{"formula": "LaBN2", "sg": "R-3c", "xc": "an optimally tuned hybrid (PBE-based, with a spin-orbit correction)", "calculated lowest direct band gap minus fundamental band gap from the optimally tuned hybrid [eV]": 0.00}
{"formula": "SrHgF4", "sg": "I41/amd", "xc": "an optimally tuned hybrid (PBE-based, with a spin-orbit correction)", "calculated lowest direct band gap minus fundamental band gap from the optimally tuned hybrid [eV]": 0.00}
{"formula": "LaScTeSe2", "sg": "Pnma", "xc": "an optimally tuned hybrid (PBE-based, with a spin-orbit correction)", "calculated lowest direct band gap minus fundamental band gap from the optimally tuned hybrid [eV]": 0.00}
{"formula": "Sr2PbS3", "sg": "P-3m1", "xc": "an optimally tuned hybrid (PBE-based, with a spin-orbit correction)", "calculated lowest direct band gap minus fundamental band gap from the optimally tuned hybrid [eV]": 0.00}